## reaction Ru(dmpd)2(g) + 11 O2(g) → Ru(s) + 8 CO2(g) + 6 CO(g) + 11 H2(g), dmpd: 2,4-dimethylpentadienyl
ωB97M(2) with measured sublimation enthalpies results
remark: the same calculation in ωB97M-V missed its lab check
enthalpy of reaction at 298 K: -39.65 eV

## reaction Ni(tmeda)Cl2(g) + BH3(g) → Ni(s) + BHCl2(g) + 2 C2H2(g) + 2 HCN(g) + 6 H2(g), tmeda: tetramethylethylenediamine
ωB97M(2) with measured sublimation enthalpies results
remark: the same calculation in ωB97M-V missed its lab check
enthalpy of reaction at 298 K: 7.77 eV

## reaction Ir(EtCp)(cod)(g) + 13/12 HCHO(g) → Ir(s) + 13/6 cyclo[C(CHCH3)CHCHCHCH](g) + 11/12 CH4(g) + 13/12 H2O(g), cod: 1,5-cyclooctadiene
CCSD(T) with measured sublimation enthalpies results
enthalpy of reaction at 298 K: 0.53 eV

## reaction Rh(MeCp)(chd)(g) + 6 NH3(g) → Rh(s) + C6H6(g) + 6 HCN(g) + 21/2 H2(g), chd: 1,3-cyclohexadiene
ωB97M(2) with measured sublimation enthalpies results
remark: the same calculation in ωB97M-V missed its lab check
enthalpy of reaction at 298 K: 10.40 eV

## reaction Ni(dmap)2(g) + 3/2 [Al(CH3)2Cl]2(g) → NiAl(s) + 1/2 Al(dmap)(CH3)2(g) + 3/2 Al(dmap)Cl2(g) + 5 CH3(g), dmap: 1-dimethylamino-2-propoxide
CCSD(T) with measured sublimation enthalpies and rev-vdW-DF2's formation energy of the solid results
enthalpy of reaction at 298 K: 5.24 eV

## reaction Co(iPr-dad)2(g) + 8 SiH2I2(g) → CoSi2(s) + 2 CH3CCH(g) + 3 C2H4(g) + 6 SiI2(g) + 4 HCN(g) + 10 H2(g) + 4 HI(g), iPr-dad: 1,4-diisopropyl-1,4-diazabutadiene
ωB97M-V with measured sublimation enthalpies and rev-vdW-DF2's formation energy of the solid results
remark: this method missed its lab check
enthalpy of reaction at 298 K: 20.81 eV

## the reaction 2 Co(tmeda)Cl2(g) + 13 AlH3(N(CH3)3)(g) → Co2Al9(s) + 4 AlCl(g) + 13 N(CH3)3(g) + 4 C2H4(g) + 4 HCN(g) + 51/2 H2(g), tmeda: tetramethylethylenediamine
ωB97M(2) with measured sublimation enthalpies and rev-vdW-DF2's formation energy of the solid results
remark: the same calculation in ωB97M-V missed its lab check
enthalpy of reaction at 298 K: 11.58 eV

## reaction RuCp2(g) + 15/4 Al(CH3)3(g) → RuAl(s) + 11/4 AlCp(g) + 15/2 CH4(g)
ωB97M-V with measured sublimation enthalpies and rev-vdW-DF2's formation energy of the solid results
remark: this method missed its lab check
enthalpy of reaction at 298 K: -1.67 eV

## reaction Ti(CH3)2Cp2(g) + 2 SiH3CH3(g) → TiSi2(s) + 2 CpH(g) + 4 CH4(g)
ωB97M(2) with measured sublimation enthalpies and rev-vdW-DF2's formation energy of the solid results
remark: the same calculation in ωB97M-V missed its lab check
enthalpy of reaction at 298 K: -1.83 eV

## reaction 5 Mo(N(CH3)2)4(g) + 3/2 Si2H6(g) → Mo5Si3(s) + 29/2 HN(CH3)2(g) + 11/2 CH3NCH2(g)
ωB97M-V with measured sublimation enthalpies and rev-vdW-DF2's formation energy of the solid results
remark: this method missed its lab check
enthalpy of reaction at 298 K: -10.08 eV